DFT results

Q: What does PBEsol on rescaled r²SCAN geometries give for Br trapped at a vacancy in cubic Mo (Im-3m, no. 229) (Br coordinated by 14 Mo, vacancy formation energy included, Br from HBr releasing H2) (remark: not checked against measurements)?
A: The heat of solution without zero-point correction is 3.20 eV and the solution energy including r2SCAN zero-point energy is 3.19 eV.

Q: What does r²SCAN+rVV10 on r²SCAN geometries give for an extra Ru atom in amorphous Si2N2O (charge -1, Fermi level at mid-gap, mean over cells' lowest sites) (remark: not checked against measurements; a learned potential made the glass; the guest binds to a flaw of the glass in some cells; the glass settled further in some cells)?
A: The dissolution energy relative to bulk Ru is 2.48 eV and the solution energy with a gas-phase Ru atom as reference is -4.19 eV.